{"compound": "monoclinic Zn2GeSiN4", "space_group": "P2_1, no. 4", "method": "DFT-r2SCAN", "powder SHG coefficient [pm/V]": 2.23, "max. d_SHG (all polarizations parallel) [pm/V]": 3.80, "Miller's rule coefficient Δ [pm/V]": 0.032}
{"compound": "Ca2MgRuO6", "space_group": "P21/c", "method": "DFT-r2SCAN", "atomic volume [Å^3/atom]": 11}
{"compound": "SnGeO4", "space_group": "Cmmm", "system": "at 300 K", "method": "DFT-r2SCAN", "50% quantile of the κ_L-weighted phonon frequency distribution [cm-1]": 109, "90% quantile of the κ_L-weighted phonon frequency distribution [cm-1]": 249}
{"compound": "trigonal SrVAsO6", "space_group": "P-31c, no. 163", "method": "DFT-HSE06", "high-frequency dielectric constant ε_∞": 4.13, "refractive index n": 2.03, "optical anisotropy Δn": 0.386, "sub-gap reflectivity R": 0.116, "α_e [Å³ per formula unit]": 13.9}
{"compound": "monoclinic RhSnTe", "space_group": "P2_1/c, no. 14", "system": "free holes", "method": "r2SCAN + SOC", "remark": "The undoped crystal's own electrons and holes change the coefficient by 10 μV/K or more up to 10¹⁸ per cm³ at 300 K, up to 10¹⁹ at 600 K and up to 10²⁰ at 900 K, and the second set's often at heavier doping and lower temperature too. Those values hang on the gap, and on giving electrons and holes the same relaxation time. r2SCAN usually makes a gap too narrow. HSE06 gives these bands a gap of 0.49 eV", "thermoelectric power (TEP) at 900 K with doping of 1e+18 per cubic centimetre [μV/K]": 24, "thermoelectric power (TEP) at 900 K with doping of 1e+19 per cubic centimetre [μV/K]": 75, "thermoelectric power (TEP) at 900 K with doping of 1e+20 per cubic centimetre [μV/K]": 240, "thermoelectric power (TEP) at 900 K with doping of 1e+21 per cubic centimetre [μV/K]": 124}
{"compound": "ScIr3B2", "space_group": "P6/mmm", "method": "DFT-r2SCAN", "wavenumber of the most intense Raman band [cm-1]": 689}
{"compound": "TiMo2Se4S2", "space_group": "P3m1", "method": "HSE06 + SOC", "undoped Seebeck coefficient α at 300 K (scattering rate ∝ DOS) [μV/K]": 125, "undoped Seebeck coefficient α at 600 K (scattering rate ∝ DOS) [μV/K]": 106, "undoped Seebeck coefficient α at 900 K (scattering rate ∝ DOS) [μV/K]": 90}
{"compound": "monoclinic AgScW2O8", "space_group": "C2/c, no. 15", "system": "for T = 300 K", "method": "DFT-r2SCAN", "median mean free path Λ of thermal energy carriers [nm]": 22, "median v_g (heat carriers) [km/s]": 2.3, "κ-weighted median phonon relaxation time [ps]": 8.7}